Simulation summary

Formula, Symmetry, System, Method, Remark, Magnetization M [Bohr magnetons per atom]
Fe-In-Sn compound Fe3InSn2, No. 65, -, hybrid DFT (HSE06), not the ground state, 1.34
Fe-Rh-Al compound FeRh2Al3, No. 123, "(110) facet, d_slab = 8.3 Å", DFT (PBEsol), -, 0.26
manganese cobalt oxide MnCoO4, No. 74, "(110) facet, d_slab = 4.0 Å", DFT (LDA), -, 0.33
Co-Rh compound Co7Rh, No. 44, -, DFT (PBEsol), -, 1.47
Zr-Nb-Mn compound ZrNbMn4, No. 164, "(10-10) facet, d_slab = 4.2 Å", DFT (r2SCAN), -, 2.17
indium chromium aluminum oxide In2CrAlO6, No. 146, -, OFR2, -, 0.30
yttrium vanadium oxide Y2V2O7, No. 12, -, HISS, -, 0.18
KNaEuNbO5, P4/nmm, "(100) surface, 8.5 Å film", hybrid DFT (HSE06), -, 0.67